harmonic phonons (r2SCAN+U, with PBEsol+U's Born charges) run on AgUF6 (P42/mcm) finished: r2SCAN+U frequency of the lowest cell-doubling zone-boundary phonon (imaginary modes listed as negative) = 13 1/cm, highest zone-centre mode frequency from r²SCAN+U, neglecting LO–TO splitting = 582 1/cm, lowest phonon frequency ω_min in r2SCAN+U (negative if imaginary, otherwise set to 0) = -33 1/cm, r2SCAN+U frequency of the lowest zone-center optical mode (imaginary reported as negative) = -33 1/cm, upper limit of the r²SCAN+U phonon spectrum = 583 1/cm